Calculated properties

chd ligand (1,3-cyclohexadiene) bound to the Ru(10-15) surface, chd: 1,3-cyclohexadiene by rev-vdW-DF2 -> shortest C-Ru distance (adsorbate C, surface Ru) 2.19 Å, longest intra-adsorbate C-C bond length 1.53 Å